We ran hybrid DFT (HSE06) on Sr on Al's site in a stack of amorphous Al2O3 between Mo(110) electrodes with 6.2 more O per nm² (2.4 Å from the electrode's outer plane at interface 1, at a site bonded to 5 O, 8.9×10¹³ per cm²) (remark: one site in one model; a hybrid's energy for a metal is a doubtful reference; not checked against measurements) and found that its formation energy at the electrode's Fermi level (against fcc Sr and fcc Al) is 1.68 eV.
When a Ta vacancy in a stack of amorphous SiO2 between TaN(001) electrodes with 4.0 more O per nm² (in the electrode's outer plane at interface 1, at a site bonded to 5 N + 1 O, 8.0×10¹³ per cm²) is calculated with DFT (PBEsol) (remark: one site in one model; includes another atom's leaving its site; not checked against measurements), the formation energy at the electrode's Fermi level (against bcc Ta) is 0.37 eV.
When Nb on Hf's site in a stack of amorphous HfO$_{2}$ between TiN(001) electrodes with 5.2 more O per nm² (distance to the outermost electrode plane 2.6 Å, interface 1, neighbours: 1 N, 7 O, sheet density 8.6×10¹³ cm⁻²) is calculated with LAK (remark: one site in one model; not checked against measurements), the formation energy at the electrode's Fermi level (against bcc Nb and hcp Hf) is 2.54 eV.
We ran hybrid DFT (HSE06) on Si on Ta's site in a stack of amorphous Ta$_{2}$O$_{5}$ between TiN(001) electrodes with 5.2 more O per nm² (distance to the outermost electrode plane 2.7 Å, interface 1, neighbours: 1 N, 6 O, sheet density 8.6×10¹³ cm⁻²) (remark: one site in one model; a hybrid's energy for a metal is a doubtful reference; not checked against measurements) and found that its formation energy at the electrode's Fermi level (against Si and bcc Ta) is 1.70 eV.
When Si on the Ru sublattice in an amorphous Al$_{2}$O$_{3}$ stack with Ru(0001) electrodes on both sides (in the interfacial atomic layer of the electrode at interface 1, 1 O and 9 Ru nearest neighbours, areal density 10.5×10¹³ cm⁻²) is calculated with DFT (r2SCAN) (remark: one site in one model; not checked against measurements), the E^f (electrode Fermi level, μ_Si from Si, μ_Ru from hcp Ru) is -1.68 eV.